First-principles data

| crystal | system | method | remark | vertical level above valence band of bixbyite In2O3 (charge 0 to +1) [eV] | reorganization energy in the final charge state, q = 0 → +1 [eV] | mass-weighted structural difference between the equilibrium geometries in charge states +1 and 0 [amu^½ Å] |
|---|---|---|---|---|---|---|
| V_O near the a-Al2O3/bixbyite-In2O3(001) interface | 0.1 Å into the bixbyite In2O3 from interface 2, at a site bonded to 1 Al + 2 In | HSE06 | one site in one model; a metastable level; this method missed its lab check; includes rebonding | 1.17 | 1.34 | 11.6 |